DFT results

Formula	Symmetry	Functional	Result
ordered Mg<sub>0.25</sub>Zn<sub>0.75</sub>I<sub>2</sub>	#164	LDA	elastic constant C<sub>33</sub> 43.40 GPa; elastic constant C<sub>44</sub> 11.38 GPa; highest Γ-point phonon frequency of the simulation cell 250.1 cm⁻¹; mixing energy relative to MgI<sub>2</sub> and ZnI<sub>2</sub> in the P-3m1 structure 5.063 meV per atom; Poisson's ratio (Hill) 0.286
intermetallic LaAl<sub>2</sub>Pb<sub>2</sub>	#164	PBE	elastic constant C<sub>33</sub> 63.50 GPa; elastic constant C<sub>44</sub> 29.07 GPa
θ-TaN	-	PBE	elastic constant C<sub>33</sub> 807.1 GPa; elastic constant C<sub>44</sub> 233.8 GPa
InAu2Bi	P-6m2	PBEsol	elastic constant C<sub>33</sub> 150.1 GPa; elastic constant C<sub>44</sub> 26.13 GPa; Poisson's ratio (Hill) 0.405
intermetallic Ca<sub>3</sub>La<sub>3</sub>CdPb	#166	PBEsol	elastic constant C<sub>33</sub> 67.17 GPa; elastic constant C<sub>44</sub> 19.60 GPa; highest Γ-point phonon frequency of the simulation cell 232.3 cm⁻¹; Poisson's ratio (Hill) 0.259; longitudinal wave velocity of the polycrystalline aggregate 3.193 km/s; transverse sound velocity v<sub>t</sub> of the polycrystalline aggregate 1.821 km/s
Zr<sub>4</sub>TaC<sub>5</sub> (zirconium tantalum carbide)	#139	PBEsol	elastic constant C<sub>33</sub> 551.7 GPa; elastic constant C<sub>44</sub> 172.4 GPa; Poisson's ratio (Hill) 0.206; longitudinal wave velocity of the polycrystalline aggregate 7.886 km/s; transverse sound velocity v<sub>t</sub> of the polycrystalline aggregate 4.800 km/s; Debye temperature derived from elastic moduli 683.5 K
ordered AlS<sub>0.5</sub>Se<sub>0.5</sub>	#187	PBE+D3(BJ)	elastic constant C<sub>33</sub> 38.53 GPa; elastic constant C<sub>44</sub> 8.96 GPa; highest Γ-point phonon frequency of the simulation cell 483.6 cm⁻¹
YScInN<sub>3</sub> (yttrium scandium indium nitride)	#156	PBEsol	elastic constant C<sub>33</sub> 343.7 GPa; elastic constant C<sub>44</sub> 88.84 GPa
Ga<sub>3</sub>Sc<sub>2</sub>AlN<sub>6</sub> (gallium scandium aluminum nitride)	#157	PBEsol	elastic constant C<sub>33</sub> 234.9 GPa; elastic constant C<sub>44</sub> 69.90 GPa; Poisson's ratio (Hill) 0.316; longitudinal wave velocity of the polycrystalline aggregate 7.543 km/s; transverse sound velocity v<sub>t</sub> of the polycrystalline aggregate 3.909 km/s; Debye temperature derived from elastic moduli 567.4 K
Nb<sub>4</sub>C<sub>2</sub>PS	#187	PBE	elastic constant C<sub>33</sub> 337.8 GPa; elastic constant C<sub>44</sub> 138.9 GPa
ordered Ga<sub>0.2</sub>Al<sub>0.8</sub>As<sub>0.8</sub>Sb<sub>0.2</sub>	#160	PBE	elastic constant C<sub>33</sub> 125.8 GPa; elastic constant C<sub>44</sub> 32.29 GPa
BaSrNF	R3m	PBEsol	elastic constant C<sub>33</sub> 76.84 GPa; elastic constant C<sub>44</sub> 14.39 GPa; Poisson's ratio (Hill) 0.313; longitudinal wave velocity of the polycrystalline aggregate 4.070 km/s; transverse sound velocity v<sub>t</sub> of the polycrystalline aggregate 2.122 km/s; Debye temperature derived from elastic moduli 258.6 K
ordered W<sub>0.5</sub>Mo<sub>0.5</sub>N	#156	PBEsol	elastic constant C<sub>33</sub> 678.4 GPa; elastic constant C<sub>44</sub> 50.14 GPa; Poisson's ratio (Hill) 0.382
ordered GeTe<sub>0.25</sub>Se<sub>0.75</sub>	#160	PBE	elastic constant C<sub>33</sub> 32.78 GPa; elastic constant C<sub>44</sub> 24.93 GPa; Poisson's ratio (Hill) 0.241; longitudinal wave velocity of the polycrystalline aggregate 3.397 km/s; transverse sound velocity v<sub>t</sub> of the polycrystalline aggregate 1.983 km/s; Debye temperature derived from elastic moduli 223.7 K
TiHfNbC<sub>3</sub> (titanium hafnium niobium carbide)	#156	PBE	elastic constant C<sub>33</sub> 499.9 GPa; elastic constant C<sub>44</sub> 205.2 GPa; Poisson's ratio (Hill) 0.200
ordered CuIn<sub>0.5</sub>Ga<sub>0.5</sub>O<sub>2</sub>	#164	PBEsol	elastic constant C<sub>33</sub> 422.9 GPa; elastic constant C<sub>44</sub> 21.92 GPa; Poisson's ratio (Hill) 0.367; longitudinal wave velocity of the polycrystalline aggregate 5.706 km/s; transverse sound velocity v<sub>t</sub> of the polycrystalline aggregate 2.611 km/s; Debye temperature derived from elastic moduli 380.5 K
In<sub>3</sub>P<sub>2</sub>As	#164	PBEsol	elastic constant C<sub>33</sub> 116.5 GPa; elastic constant C<sub>44</sub> 50.39 GPa; Poisson's ratio (Hill) 0.300
Ga<sub>2</sub>CO	#160	PBEsol	elastic constant C<sub>33</sub> 238.2 GPa; elastic constant C<sub>44</sub> 60.82 GPa
ordered Ga<sub>0.5</sub>Al<sub>0.5</sub>As<sub>0.5</sub>Sb<sub>0.5</sub>	#156	PBE	elastic constant C<sub>33</sub> 119.7 GPa; elastic constant C<sub>44</sub> 26.69 GPa
Zr<sub>4</sub>AuP (zirconium gold phosphide)	#124	PBEsol	elastic constant C<sub>33</sub> 198.3 GPa; elastic constant C<sub>44</sub> 78.61 GPa
GeBiSbTe4	R3m	LDA	elastic constant C<sub>33</sub> 55.14 GPa; elastic constant C<sub>44</sub> 37.42 GPa; Poisson's ratio (Hill) 0.224
MoGeSi	#107	r2SCAN	elastic constant C<sub>33</sub> 444.1 GPa; elastic constant C<sub>44</sub> 186.9 GPa
Ni2CuZn3	P4/mmm	PBEsol	elastic constant C<sub>33</sub> 168.1 GPa; elastic constant C<sub>44</sub> 105.3 GPa
CdPb<sub>2</sub>Cl<sub>6</sub> (cadmium lead chloride)	#162	PBEsol	elastic constant C<sub>33</sub> 41.99 GPa; elastic constant C<sub>44</sub> 18.14 GPa; highest Γ-point phonon frequency of the simulation cell 251.7 cm⁻¹; Poisson's ratio (Hill) 0.369; longitudinal wave velocity of the polycrystalline aggregate 3.313 km/s; transverse sound velocity v<sub>t</sub> of the polycrystalline aggregate 1.511 km/s